Calculated properties

Formula & Symmetry & System & Method & Remark & Result & measured \\
\hline
intermetallic CuCd₂ & Fddd, no. 70 & - & anisotropic Eliashberg theory in r2SCAN & - & superconducting temperature by anisotropic Eliashberg theory in r2SCAN, with any correction for spin-orbit coupling 0.0 K & - \\
CaAl₄O₇ (monocalcium dialuminate) & Pnma, no. 62 & - & r2SCAN & - & magnetic moment 0.00 μB per atom & - \\
terbium aluminum germanide TbAl₂Ge₂ & P-3m1, no. 164 & - & phonons alone in r2SCAN, at 300 K & - & mean free path of electrons at 300 K in r2SCAN, with any correction for spin-orbit coupling 9.8 nm; phonon-limited resistivity at 300 K in r2SCAN, with any correction for spin-orbit coupling 18.39 μΩ cm & - \\
Tl₂GeSe₃ & P-1, no. 2 & - & HSE06 & - & computed band gap 1.77 eV & band gap 1.7 eV (triclinic) \\
strontium copper phosphide Sr₂Cu₆P₅ & I4/mmm, no. 139 & - & r2SCAN & - & formation energy -0.53 eV per atom & - \\
SO₃ (sulfur(VI) oxide) & P2₁/c, no. 14 & - & DD-r2SCANH & - & excess of the least direct gap over the band gap by DD-r2SCANH 0.11 eV & - \\
molybdenum cobalt boride MoCoB & Pnma, no. 62 & (112)-oriented surface, spin-restricted & r2SCAN & - & work function 4.81 eV & - \\
CuGeAsTe & Pca21 & temperature: 300 & Boltzmann equation in r2SCAN+rVV10 & without scattering by electrons & mean lattice thermal conductivity at 300 K by the Boltzmann equation in r2SCAN 7.26 W/(m K); lattice thermal conductivity in its worst direction at 300 K by the Boltzmann equation in r2SCAN 6.94 W/(m K); ratio of the best direction's lattice thermal conductivity to the worst's at 300 K by the Boltzmann equation in r2SCAN 1.07 & - \\